Simulation summary

We ran PET-OMAD-S (machine-learned potential) on hexagonal Ti2ZrC(11-20) surface (P6_3/mmc) (7.6 Å film) and found that its surface energy is 2.40 J/m^2.
We ran DFT-LDA on orthorhombic CuRbBr3 (Pbcn) (remark: not the ground state) and found that its N(E) within ~0.4 eV of EF is 0.565 states/eV per atom and its maximum local spin moment is 0.000 μB.
We ran PET-OMat-S (machine-learned potential) on ScCoSi (Pnma) and found that its volume is 14.6 Å3/atom.
When neutral Vac_Mo in 2H-MoS2 (24-atom cell, S-rich) is calculated with DFT-LDA (remark: doubtful: it includes the strain energy of another functional's geometry), the E_f is 3.91 eV.
We ran HSE06@PBE on neutral Sn_Ge (site 4 of 5) in monoclinic ordered Sn0.1Si0.4Ge0.5 (Cm) (30-atom cell) and found that its calculated widest DOS gap near the Fermi level EF is 0.849 eV and its calculated energy separation between the highest filled and lowest empty states is 0.849 eV.
When rhombohedral SnPbSTe (R3m) is calculated with GLLB-SC, the hole effective mass (harmonic mean over directions) is 0.150 mₑ.
We ran DFT (PBE) on tetragonal ordered GaAs0.2Sb0.8 (I-4m2) (remark: doubtful) and found that its G_Hill is 29.00 GPa, its Hill-averaged Young's modulus is 72.30 GPa, its elastic stiffness coefficient c11 is 89.78 GPa, its elastic stiffness coefficient c12 is 19.26 GPa, its elastic stiffness coefficient c13 is 33.40 GPa and its elastic stiffness coefficient c33 is 76.04 GPa.
When rhombohedral ordered Ga0.75Al0.25As(11-20) surface (R3m) (10.0 Å film) is calculated with PET-OMAD-S (machine-learned potential), the surface energy is 0.68 J/m^2.
We ran PET-OMat-S (machine-learned potential) on a nanosheet of Bi2Sb2As2Se2Te7 and found that its mixing energy relative to isostructural Bi2Sb4Se2Te7 and Bi2As4Se2Te7 sheets is -1.594 meV per atom.
When the (010) surface of MgCd2SeTe2 (Cm) (4.5 Å film) is calculated with HSE06@PBE, the electron affinity χ is 3.19 eV.
We ran DFT (PBE) on trigonal ordered Cd0.5Zn0.5Te(11-20) surface (P3m1) (9.0 Å film) and found that its average nearest-neighbor distance is 2.676 Å, its slab thickness d between the centres of the outermost atoms is 7.453 Å and its shortest nearest-neighbor distance is 2.600 Å.
We ran r2SCAN+D3(BJ)-ATM on tetragonal NbTaHfC3(110) surface (I4mm) (9.0 Å film) and found that its surface energy is 1.80 J/m^2.
When the (010) surface of Ti2N2O (Cmc21) (6.1 Å film) is calculated with PBEsol+U, the calculated band gap is 2.36 eV.
When monoclinic Mo2Nb2Ta2C3 (C2/m) is calculated with DFT (PBE), the calculated band gap is 0.00 eV.
When CuAu-I-type GaSb0.5As0.5 is calculated with vdW-DF-cx (remark: doubtful), the G_Hill is 31.99 GPa, the Hill-averaged Young's modulus is 80.33 GPa, the Poisson's ratio νH in the Hill approximation is 0.256, the longitudinal acoustic velocity (polycrystalline average) is 4.298 km s⁻¹, the vt (polycrystal) is 2.463 km s⁻¹ and the Debye temperature from elastic wave velocities is 273.4 K.
When a nanosheet of Sn4S5Te2Se is calculated with DFT (PBEsol) (remark: doubtful), the workfunction is 5.14 eV.